Simulation summary

Cd2Te3I2Br2 (P-3m1) by r2SCAN+D4 with the gap of HSE06, with independent particles => k (film, λ = 193 nm) 1.28, Re(ñ) of the film at 193 nm 1.97
Al4Ti3SnTa2Nb2O24 (Pm) by r2SCAN with the gap of HSE06, with independent particles => k (film, λ = 193 nm) 1.14, Re(ñ) of the film at 193 nm 2.30
Ca2AgI5 (C2/m) by r2SCAN with the gap of HSE06, with independent particles => k (film, λ = 193 nm) 1.02, Re(ñ) of the film at 193 nm 2.19
P-gold(I) bromide by r2SCAN with the gap of HSE06, with independent particles => k (film, λ = 193 nm) 1.40, Re(ñ) of the film at 193 nm 1.79
TiSb2O5 (C2/c) by r2SCAN+rVV10 with the gap of HSE06, with independent particles => k (film, λ = 193 nm) 1.19, Re(ñ) of the film at 193 nm 2.65
BaBiO2I (Pnma) by r2SCAN with the gap of HSE06, with independent particles => k (film, λ = 193 nm) 1.23, Re(ñ) of the film at 193 nm 2.38
Ta7Ir6B8 (P6/m) by r2SCAN, with independent particles => k (film, λ = 193 nm) 2.30, Re(ñ) of the film at 193 nm 1.99, thickness giving an optical density (OD) of 3 at a wavelength of 193 nm 46 nm
KBa5Ru2H12OF (P4/m) by r2SCAN with the gap of HSE06, with independent particles => k (film, λ = 193 nm) 1.19, Re(ñ) of the film at 193 nm 2.11
Ta5Se8 (R3m) by r2SCAN+rVV10 with the gap of HSE06, with independent particles => k (film, λ = 193 nm) 2.17, Re(ñ) of the film at 193 nm 2.28, thickness giving an optical density (OD) of 3 at a wavelength of 193 nm 48 nm
Ca7Pd3O12 (C2) by r2SCAN with the gap of HSE06, with independent particles => k (film, λ = 193 nm) 1.12, Re(ñ) of the film at 193 nm 2.29
ZnHfO3 (R-3c) by r2SCAN with the gap of HSE06, with independent particles => k (film, λ = 193 nm) 0.19, Re(ñ) of the film at 193 nm 2.67
Hf2RhIr (Fm-3m) by r2SCAN, with independent particles => k (film, λ = 193 nm) 2.24, Re(ñ) of the film at 193 nm 2.30, thickness giving an optical density (OD) of 3 at a wavelength of 193 nm 46 nm
LiScSb4O8 (P-4b2) by r2SCAN+rVV10 with the gap of HSE06, with independent particles => k (film, λ = 193 nm) 1.09, Re(ñ) of the film at 193 nm 2.19
ScSb3O6 (P21) by r2SCAN+rVV10 with the gap of HSE06, with independent particles => k (film, λ = 193 nm) 1.08, Re(ñ) of the film at 193 nm 2.37
rhenium triboride (P-6m2) by r2SCAN, with independent particles => k (film, λ = 193 nm) 2.15, Re(ñ) of the film at 193 nm 2.56
BiCu2O4 (P2/m) by r2SCAN+U with the gap of HSE06, with independent particles => k (film, λ = 193 nm) 0.93, Re(ñ) of the film at 193 nm 1.96
WRu3 (P-6m2) by r2SCAN, with independent particles => k (film, λ = 193 nm) 2.92, Re(ñ) of the film at 193 nm 0.96, thickness giving an optical density (OD) of 3 at a wavelength of 193 nm 38 nm
CdZn3Sb8O16 (C2) by r2SCAN+rVV10 with the gap of HSE06, with independent particles => k (film, λ = 193 nm) 1.22, Re(ñ) of the film at 193 nm 2.12
SrHoNiH5 (Pbcm) by r2SCAN with the gap of HSE06, with independent particles => k (film, λ = 193 nm) 1.31, Re(ñ) of the film at 193 nm 2.06
HfRu2Ir2Ga3 (R3m) by r2SCAN+rVV10, with independent particles => k (film, λ = 193 nm) 2.27, Re(ñ) of the film at 193 nm 2.28, thickness giving an optical density (OD) of 3 at a wavelength of 193 nm 46 nm
Co2AlSi2 (P-4c2) by r2SCAN, with independent particles => k (film, λ = 193 nm) 2.96, Re(ñ) of the film at 193 nm 1.63, thickness giving an optical density (OD) of 3 at a wavelength of 193 nm 36 nm
MgIn4ON4 (Cmc21) by r2SCAN+rVV10 with the gap of HSE06, with independent particles => k (film, λ = 193 nm) 1.18, Re(ñ) of the film at 193 nm 2.19
CdAs2Cl2 (R-3m) by r2SCAN with the gap of HSE06, with independent particles => k (film, λ = 193 nm) 1.40, Re(ñ) of the film at 193 nm 1.97
ZnSn2Cl6 (C2/c) by r2SCAN with the gap of HSE06, with independent particles => k (film, λ = 193 nm) 1.34, Re(ñ) of the film at 193 nm 1.88
zirconium nitride fluoride (P21/c) by r2SCAN with the gap of HSE06, with independent particles => k (film, λ = 193 nm) 0.82, Re(ñ) of the film at 193 nm 2.47
ThCuSi (P63/mmc) by r2SCAN, with independent particles => k (film, λ = 193 nm) 2.50, Re(ñ) of the film at 193 nm 2.00, thickness giving an optical density (OD) of 3 at a wavelength of 193 nm 42 nm
Ta5Sn2Ge (Cmcm) by r2SCAN, with independent particles => k (film, λ = 193 nm) 2.39, Re(ñ) of the film at 193 nm 2.17, thickness giving an optical density (OD) of 3 at a wavelength of 193 nm 44 nm
A15 Nb3Bi by r2SCAN, with independent particles => k (film, λ = 193 nm) 2.44, Re(ñ) of the film at 193 nm 1.81, thickness giving an optical density (OD) of 3 at a wavelength of 193 nm 43 nm
BiAlCl6 (R3) by r2SCAN with the gap of HSE06, with independent particles => k (film, λ = 193 nm) 1.22, Re(ñ) of the film at 193 nm 1.94
Cu2MnTe2 (R-3m) by r2SCAN with the gap of HSE06, with independent particles => k (film, λ = 193 nm) 2.26, Re(ñ) of the film at 193 nm 2.27
pyroxmangite (manganese metasilicate) by r2SCAN+U with the gap of HSE06, with independent particles => k (film, λ = 193 nm) 0.13, Re(ñ) of the film at 193 nm 1.99
TlGa3Al4I16 (P1) by r2SCAN with the gap of HSE06, with independent particles => k (film, λ = 193 nm) 1.15, Re(ñ) of the film at 193 nm 2.16